When a neutral Te-on-Bi antisite (TeBi) (6-fold site) in Bi₂Te₂S (P1̄, No. 2) (30-atom cell) is calculated with PBEsol (remark: doubtful), the net spin magnetization integrated over the cell is 0.188 Bohr magnetons and the largest on-site spin moment is 0.031 Bohr magnetons. When a (110)-oriented surface of IrPdSi₂ (Pmc2₁, No. 26) (9.0 Å film) is calculated with vdW-DF, the DOS within ~0.2 eV of EF is 0.403 states/eV per atom. We ran r2SCAN on Bi-site Mg (MgBi) (site 1 of 2) in MnBi₂GeS₆ (R3, No. 146) (1 in 6) (remark: not the ground state; doubtful: the run may have ended in a false, metastable or unconverged electronic or spin state) and found that its length of lattice vector a is 6.628 Å, its unit-cell edge length c is 17.39 Å and its lattice volume change on a per-atom basis is -3.309 %. When CdZnS₂ (I4̄2d, No. 122) is calculated with PBEsol, the calculated direct band gap is 1.407 eV. We ran HISS on RbTl₂Tb₃S₆ (C2/m, No. 12) and found that its magnetization M is 1.50 Bohr magnetons per atom. We ran PBEsol on a neutral Li vacancy in Rb2LiAlH6 (P-3m1) (60-atom cell) (remark: doubtful: the moment doesn't fit the electron count, so bands are partly filled on this k-mesh) and found that its net spin magnetization integrated over the cell is 0.779 Bohr magnetons and its largest on-site spin moment is 0.039 Bohr magnetons. When a (010)-oriented surface of Zr₂Mo₃Si₄ (P2₁/c, No. 14) (13.4 Å film) is calculated with r2SCAN, the DOS within ~0.2 eV of EF is 0.555 states/eV per atom. We ran vdW-DF3-opt1 on a (100)-oriented surface of BaMg₂PtAu (I4mm, No. 107) (8.7 Å film) and found that its DOS within ~0.2 eV of EF is 0.430 states/eV per atom. We ran HSE06 on a (101)-oriented surface of PdAuAl₄ (P4/mmm, No. 123) (6.9 Å film) (remark: doubtful) and found that its work function φ is 4.29 eV. We ran PBEsol on Ca₄HfNb₃N₈ (R3̄m, No. 166) and found that its DOS within ~0.4 eV of EF is 0.293 states/eV per atom, its Hill-averaged shear modulus GH is 148.6 GPa, its E_VRH is 357.4 GPa, its elastic stiffness constant C11 is 412.2 GPa, its elastic stiffness constant C12 is 93.42 GPa and its elastic stiffness constant C13 is 101.8 GPa. When TiMo₂S₅Se (Cm, No. 8) is calculated with rVV10, the mean atomic volume is 19.2 Å3/atom. We ran HSE12s on a (112̄0)-oriented surface of MgCuP (P6₃mc, No. 186) (5.9 Å film) (remark: doubtful: the cells may differ in a second way, such as a distortion that only some of them made, so their differences needn't come from the stated change) and found that its calculated direct band gap is 2.111 eV. When a (110)-oriented surface of Ta₂Mo (I4/mmm, No. 139) (9.1 Å film) is calculated with PBEsol, the E_surf is 2.79 J m⁻². When Ga-site Zn (ZnGa) in Y₃GaS₆ (Cmc2₁, No. 36) (1 in 4) is calculated with PBEsol, the substitution energy E_sub is 1.24 eV. When Se-site Br (BrSe) (next to 1 Ta and 2 W) in a sheet of TaWS₂Se₂ (1 in 12) is calculated with rMS-RPBEl (remark: doubtful), the work function φ is 5.57 eV. When a (001)-oriented surface of orthorhombic CaZrO₃ (8.3 Å film) is calculated with MS1, the E_vac − E_VBM is 5.93 eV. When OsAlO₄ (P2₁/c, No. 14) is calculated with LDA, the calculated electronic band gap is 0.00 eV. We ran r2SCAN on C-site Se (SeC) (site 5 of 5) in SiC (P3m1, No. 156) (1 in 20) and found that its calculated largest eigenvalue gap in the neighborhood of the Fermi level is 0.637 eV and its calculated ε(lowest unoccupied) − ε(highest occupied) is 0.637 eV. In experiments on undoped SiC (6H, P63mc), the band gap is 3.02 eV (indirect). We ran LDA on HfTiNi₂GaBi (Fdd2, No. 43) (remark: doubtful) and found that its calculated electronic band gap is 0.42 eV. We ran r2SCAN+SOC on HgZnSeTe (Pmn2₁, No. 31) (remark: doubtful: the gap is so narrow that the bands may be crossed or inverted) and found that its calculated direct band gap is 0.033 eV. When a neutral Ta-on-W antisite (TaW) in TaWS₄ (Pmmn, No. 59) (24-atom cell) is calculated with optB88-vdW, the DOS within ~0.4 eV of EF is 0.506 states/eV per atom. When the (100) surface of YPd2Au8 (C2/m) (7.2 Å film) is calculated with r2SCAN+rVV10+SOC (remark: doubtful), the DOS within ~0.2 eV of EF is 0.403 states/eV per atom. When Sc4PAsBi2 (Imma) is calculated with r2SCAN, the formation enthalpy is -1.18 eV atom⁻¹. When Mo-site Ta (TaMo) in W₆Mo (Fmmm, No. 69) (25% Ta) is calculated with r2SCAN+SOC, the DOS within ~0.4 eV of EF is 0.388 states/eV per atom.